vdW-DF-cx gives a (0 1 0)-oriented surface of YWN₃ (C2/m, #12) (d_slab = 7.1 Å) (remark: doubtful: it includes the strain energy of another functional's geometry) a surface energy of 1.61 J/m².